DFT results

## hydroxylated m-ZrO2(-111) slab with 4.5 bridge-bonded OH per nm² of surface, surface Zr atom (bonded to 6 O, and to N of the adsorbate; 1.5 Å below the adsorbate-free surface's top heavy atom) beside intact adsorbed SiMe2(NMe2)2, adsorbed at an areal density of 0.75/nm²
r2SCAN ΔSCF on r2SCAN+rVV10 geometries results
remark: its lab check passed, but had no case like this; its calibration, in a metal, may not carry over; a bond of the surface opens; less sure for a transition metal in a compound
core-level Zr 3d5/2 binding energy (from the vacuum level of the adsorbate-free surface, calibrated to one measured line): 185.95 eV